{"formula": "Au3AgC4N4S4", "sg": "#6", "xc": "PBEsol", "remark": "doubtful: the cell and its end members may not have kept one structure", "alloy formation enthalpy from the Pnnm parent compounds AgCNS and AuCNS [meV/atom]": 5.931}